Calculated properties

r²SCAN+U+rVV10 run on titanium trichloride (C2/c, monoclinic) finished: vibrational free energy F_vib at T = 50 K = 36 meV atom⁻¹, vibrational free energy F_vib at T = 100 K = 33 meV atom⁻¹, vibrational free energy F_vib at T = 200 K = 15 meV atom⁻¹, vibrational free energy F_vib at T = 298 K = -12 meV atom⁻¹, vibrational free energy F_vib at T = 600 K = -138 meV atom⁻¹, vibrational free energy F_vib at T = 1000 K = -364 meV atom⁻¹
r²SCAN run on Ca2OsO6 (P42/mnm, tetragonal) finished: vibrational free energy F_vib at T = 50 K = 67 meV atom⁻¹, vibrational free energy F_vib at T = 100 K = 65 meV atom⁻¹, vibrational free energy F_vib at T = 200 K = 55 meV atom⁻¹, vibrational free energy F_vib at T = 298 K = 38 meV atom⁻¹, vibrational free energy F_vib at T = 600 K = -51 meV atom⁻¹, vibrational free energy F_vib at T = 1000 K = -224 meV atom⁻¹
r²SCAN+rVV10 run on BaAu2SnS4 (I222) finished: vibrational free energy F_vib at T = 50 K = 29 meV atom⁻¹, vibrational free energy F_vib at T = 100 K = 23 meV atom⁻¹, vibrational free energy F_vib at T = 200 K = -2 meV atom⁻¹, vibrational free energy F_vib at T = 298 K = -38 meV atom⁻¹, vibrational free energy F_vib at T = 600 K = -190 meV atom⁻¹, vibrational free energy F_vib at T = 1000 K = -450 meV atom⁻¹
r²SCAN run on BiInTa2O8 (P-1) finished: vibrational free energy F_vib at T = 50 K = 63 meV atom⁻¹, vibrational free energy F_vib at T = 100 K = 61 meV atom⁻¹, vibrational free energy F_vib at T = 200 K = 50 meV atom⁻¹, vibrational free energy F_vib at T = 298 K = 31 meV atom⁻¹, vibrational free energy F_vib at T = 600 K = -63 meV atom⁻¹, vibrational free energy F_vib at T = 1000 K = -243 meV atom⁻¹
r²SCAN+rVV10 run on In3SeF7 (P3m1, trigonal) finished: vibrational free energy F_vib at T = 50 K = 43 meV atom⁻¹, vibrational free energy F_vib at T = 100 K = 39 meV atom⁻¹, vibrational free energy F_vib at T = 200 K = 22 meV atom⁻¹, vibrational free energy F_vib at T = 298 K = -4 meV atom⁻¹, vibrational free energy F_vib at T = 600 K = -126 meV atom⁻¹, vibrational free energy F_vib at T = 1000 K = -345 meV atom⁻¹
r²SCAN run on RbLa9Ir4O24 (I4/m) finished: vibrational free energy F_vib at T = 50 K = 55 meV atom⁻¹, vibrational free energy F_vib at T = 100 K = 52 meV atom⁻¹, vibrational free energy F_vib at T = 200 K = 39 meV atom⁻¹, vibrational free energy F_vib at T = 298 K = 18 meV atom⁻¹, vibrational free energy F_vib at T = 600 K = -86 meV atom⁻¹, vibrational free energy F_vib at T = 1000 K = -280 meV atom⁻¹
r²SCAN+U run on diuranium oxide phosphate (Cmce, orthorhombic) finished: vibrational free energy F_vib at T = 50 K = 81 meV atom⁻¹, vibrational free energy F_vib at T = 100 K = 79 meV atom⁻¹, vibrational free energy F_vib at T = 200 K = 68 meV atom⁻¹, vibrational free energy F_vib at T = 298 K = 50 meV atom⁻¹, vibrational free energy F_vib at T = 600 K = -37 meV atom⁻¹, vibrational free energy F_vib at T = 1000 K = -206 meV atom⁻¹
r²SCAN+rVV10 run on GeTeSe (Immm, orthorhombic) finished: vibrational free energy F_vib at T = 50 K = 23 meV atom⁻¹, vibrational free energy F_vib at T = 100 K = 16 meV atom⁻¹, vibrational free energy F_vib at T = 200 K = -11 meV atom⁻¹, vibrational free energy F_vib at T = 298 K = -50 meV atom⁻¹, vibrational free energy F_vib at T = 600 K = -211 meV atom⁻¹, vibrational free energy F_vib at T = 1000 K = -485 meV atom⁻¹
r²SCAN+rVV10 run on BaInP (Pnma, orthorhombic) finished: vibrational free energy F_vib at T = 50 K = 24 meV atom⁻¹, vibrational free energy F_vib at T = 100 K = 18 meV atom⁻¹, vibrational free energy F_vib at T = 200 K = -7 meV atom⁻¹, vibrational free energy F_vib at T = 298 K = -43 meV atom⁻¹, vibrational free energy F_vib at T = 600 K = -198 meV atom⁻¹, vibrational free energy F_vib at T = 1000 K = -462 meV atom⁻¹
r²SCAN run on KSmHP3O10 (P-1, triclinic) finished: vibrational free energy F_vib at T = 50 K = 103 meV atom⁻¹, vibrational free energy F_vib at T = 100 K = 102 meV atom⁻¹, vibrational free energy F_vib at T = 200 K = 93 meV atom⁻¹, vibrational free energy F_vib at T = 298 K = 78 meV atom⁻¹, vibrational free energy F_vib at T = 600 K = 2 meV atom⁻¹, vibrational free energy F_vib at T = 1000 K = -148 meV atom⁻¹
r²SCAN+rVV10 run on CaCuMnTe3 (P21/m, monoclinic) finished: vibrational free energy F_vib at T = 50 K = 20 meV atom⁻¹, vibrational free energy F_vib at T = 100 K = 13 meV atom⁻¹, vibrational free energy F_vib at T = 200 K = -14 meV atom⁻¹, vibrational free energy F_vib at T = 298 K = -53 meV atom⁻¹, vibrational free energy F_vib at T = 600 K = -217 meV atom⁻¹, vibrational free energy F_vib at T = 1000 K = -494 meV atom⁻¹
r²SCAN+U run on SrZnVF6 (P312, trigonal) finished: vibrational free energy F_vib at T = 50 K = 46 meV atom⁻¹, vibrational free energy F_vib at T = 100 K = 43 meV atom⁻¹, vibrational free energy F_vib at T = 200 K = 29 meV atom⁻¹, vibrational free energy F_vib at T = 298 K = 6 meV atom⁻¹, vibrational free energy F_vib at T = 600 K = -104 meV atom⁻¹, vibrational free energy F_vib at T = 1000 K = -309 meV atom⁻¹